Calculated properties

We ran r²SCAN+D3(BJ) on C17H13F3O5S (space group P-1, triclinic) (external pressure of 2 GPa) and found that its lowest optical phonon at the zone centre (negative if imaginary) is 31.89 cm⁻¹.

We ran MACE-MPA-0 (machine-learned potential) on Co1 Cu1 Ir1 Ti1 (space group Pmmm, orthorhombic) and found that its lowest optical phonon at the zone centre (negative if imaginary) is 131.0 cm⁻¹.

We ran DFT-PBEsol on Ag2 Ge1 Mg1 S4 (space group I-42m, tetragonal) and found that its lowest optical phonon at the zone centre (negative if imaginary) is -57.52 cm⁻¹.

When Cu2 V1 (space group Immm, orthorhombic) is calculated with DFT-r2SCAN, the lowest optical phonon at the zone centre (negative if imaginary) is 131.3 cm⁻¹.

We ran PET-OMAD-S (machine-learned potential) on Ag1 Te2 Y1 (space group C2/m, monoclinic) and found that its lowest optical phonon at the zone centre (negative if imaginary) is 41.41 cm⁻¹.

We ran SevenNet-l3i5 (machine-learned potential) on Ag1 W4 (space group I4/m, tetragonal) and found that its lowest optical phonon at the zone centre (negative if imaginary) is 112.2 cm⁻¹.

We ran EAM (force field) on Co1 Fe1 Ni2 (space group Pmm2, orthorhombic) and found that its lowest optical phonon at the zone centre (negative if imaginary) is 148.3 cm⁻¹.

We ran DFT-PBEsol on Ag3 Ca2 Ga1 (space group R-3m, rhombohedral) and found that its lowest optical phonon at the zone centre (negative if imaginary) is 72.26 cm⁻¹.

We ran MACE-MPA-0 (machine-learned potential) on Co1 Ir2 Mn13 (space group P4/mmm, tetragonal) and found that its lowest optical phonon at the zone centre (negative if imaginary) is -47.53 cm⁻¹.

When Y4PdAu2Zn (space group R-3m) is calculated with MACE-MPA-0 (machine-learned potential), the lowest optical phonon at the zone centre (negative if imaginary) is 42.64 cm⁻¹.

We ran PET-OMat-S (machine-learned potential) on CrFe5Pd2 (space group I4/mmm) and found that its lowest optical phonon at the zone centre (negative if imaginary) is 107.2 cm⁻¹.

We ran DFT-HSE06 on Ba2 Ge1 O6 Ta1 (space group P4/mmm, tetragonal) and found that its lowest optical phonon at the zone centre (negative if imaginary) is -165.2 cm⁻¹.

We ran EAM (force field) on Co3 Fe1 Pd3 (space group Imm2, orthorhombic) and found that its lowest optical phonon at the zone centre (negative if imaginary) is 55.77 cm⁻¹.

When Au2 Co1 Cu3 Sn6 (space group P3m1, trigonal) is calculated with MACE-MPA-0 (machine-learned potential), the lowest optical phonon at the zone centre (negative if imaginary) is 35.28 cm⁻¹.

We ran DFT (LDA) on LaOs2Ge2 (space group I4/mmm) and found that its lowest optical phonon at the zone centre (negative if imaginary) is 91.48 cm⁻¹.

When As3 Rb1 Zn4 (space group P4/mmm, tetragonal) (biaxial ε∥ = +1%, (001) plane) is calculated with DFT-PBEsol (remark: doubtful: differences from other cells or methods may come from unequal k-meshes, smearings or other settings), the lowest optical phonon at the zone centre (negative if imaginary) is 10.64 cm⁻¹.